According to r2SCAN, the arsenic-boron pair (As_N–B_Ga) in GaN (gallium mononitride) (charge +1, Cs symmetry, local vibrational mode: the 6th highest of 7, in a phonon gap) has a mode kinetic energy fraction on N at 1.57 Å from the defect's B of 0.24, a kinetic energy distribution (KED) fraction for the more strongly contributing of 2 N atoms located 1.58 Å from the defect B of 0.24, a kinetic energy distribution (KED) fraction for the B atom in the defect of 0.23, a KE(N)/KE(mode) for N at 1.58 Å from defect B (lower ratio of 2 such atoms) of 0.04 and a vibration angle of the defect's B atom with respect to the c-axis of 85 deg.